| compound | symmetry | functional | energy relative to the composition-weighted average of Ge3SiO8 and Sn3SiO8 in their C2/m forms [meV/atom] |
|---|---|---|---|
| ordered Sn0.5Ge0.25Si0.25O2 | #2 | PBEsol+D3 | 9.614 |